Simulation summary

We ran hybrid DFT (HSE06) on the (010) surface of Y2Zr2O7 (C2/m) (14.1 Å film) and found that its calculated smallest valence-to-conduction band gap at the same k-point is 5.253 eV.

We ran DFT (LDA) on the (010) surface of Rb2Pd3S4 (Fddd) (5.4 Å film) (remark: doubtful: the gap is so narrow that the bands may be crossed or inverted) and found that its calculated smallest valence-to-conduction band gap at the same k-point is 0.096 eV.

We ran vdW-DF3-opt2 on the (0 0 1) face of ordered Ga0.5Al0.5Cl2 (P21/c) (film 9.4 angstroms in thickness) and found that its calculated smallest valence-to-conduction band gap at the same k-point is 4.374 eV.

We ran r²SCAN+rVV10 on the (1 0 0) face of CuYSTe (P21/c) (film 12.4 angstroms in thickness) and found that its calculated smallest valence-to-conduction band gap at the same k-point is 0.817 eV.

When Na2KP (Pmmn) is calculated with PBEsol+D3(BJ)-ATM (remark: doubtful: it relaxed to a cell whose proportions differ from the given one's by over 8%), the calculated smallest valence-to-conduction band gap at the same k-point is 0.525 eV.

When the (0001) face of hexagonal YH3O3 (film 5.2 angstroms in thickness) is calculated with vdW-DF-cx, the calculated smallest valence-to-conduction band gap at the same k-point is 4.186 eV.

When a (010)-oriented slab of Al2Si2O7 (thickness: approx. 12 Å, indexing: ordered cell, substitution: Ga for outermost Al) is calculated with HSEsol, the calculated smallest valence-to-conduction band gap at the same k-point is 5.919 eV.

We ran HSE06+D3 on a nanosheet of Sn3ZrS7Se (Pm) (2 layers thick) and found that its calculated smallest valence-to-conduction band gap at the same k-point is 1.652 eV and its hole effective mass (harmonic mean over directions) is 0.322 m_e.

When the (1 0 0) face of SrS3 (Aea2) (film 6.7 angstroms in thickness) is calculated with hybrid DFT (HSE06), the calculated smallest valence-to-conduction band gap at the same k-point is 2.249 eV.

We ran hybrid DFT (HSE06) on CuLi3Cl4 (R3m) and found that its calculated smallest valence-to-conduction band gap at the same k-point is 3.660 eV.

When the (1 1 0) face of pyrite-type PbO2 (film 5.7 angstroms in thickness) is calculated with SG4, the calculated smallest valence-to-conduction band gap at the same k-point is 0.177 eV.

We ran HISS on the (010) surface of Sr2AlGeP (P21/m) (8.5 Å film) and found that its calculated smallest valence-to-conduction band gap at the same k-point is 0.746 eV.